We ran GGA-PBEsol on NiAgCo3 (Cm) and found that its net magnetic moment is 1.1 μB/atom. When a two-dimensional crystal of VOCl (biaxial in-plane strain ε = +4.8%) is calculated with r²SCAN, the net magnetic moment is 0.7 μB/atom. We ran HSE12s on UPdSb2 (P4/nmm) and found that its net magnetic moment is 0.0 μB/atom. When NbMoRuIr (F-43m) is calculated with GGA-PBEsol, the net magnetic moment is 0.1 μB/atom. We ran LDA on Co12Cu3Pd (P-6m2) and found that its net magnetic moment is 1.1 μB/atom. We ran r²SCAN on Ta3TiMn8Al4 (Pm-3m) (remark: doubtful) and found that its net magnetic moment is 1.2 μB/atom. When Co3Ti2Si (P-3m1) is calculated with GGA-PBEsol, the net magnetic moment is 0.4 μB/atom. We ran OFR2 on MgVBr6 (R-3) (biaxial ε∥ = +3%, (0001) plane) and found that its net magnetic moment is 0.1 μB/atom. We ran r²SCAN on Mn2Ni2PdCu (I4mm) and found that its net magnetic moment is 1.6 μB/atom. We ran HSE06 on Zn2CrS4 (I-42m) and found that its net magnetic moment is 0.3 μB/atom. We ran PBEsol+SOC on Ti2FeN (P63/mmc) and found that its net magnetic moment is 0.1 μB/atom. We ran HSE06 on CrGaF6 (R-3) and found that its net magnetic moment is 0.4 μB/atom. We ran r²SCAN on PbNiC2O6 (R-3m) and found that its net magnetic moment is 0.2 μB/atom. We ran GGA-PBEsol on Ti2Cu3 (I4/mmm) (biaxial ε∥ = -0.5%, (001) plane) and found that its net magnetic moment is 0.1 μB/atom. When Ba2OsP2 (I4/mmm) (at 3 GPa) is calculated with GGA-PBEsol, the net magnetic moment is 0.0 μB/atom. We ran HSE12s on URh2Ge2 (I4/mmm) and found that its net magnetic moment is 0.0 μB/atom.